When BaIrGe2 (barium iridium germanide) (space group Cmcm) is calculated with r2SCAN (remark: metallic, and in good metals electrons carry most of the heat), the bulk over shear modulus is 3.45, the longitudinal sound speed is 3.53 km/s, the transverse sound speed is 1.61 km/s, the mean sound speed is 1.82 km/s, the Debye temperature is 191 K and the minimum lattice thermal conductivity is 0.47 W/(m K).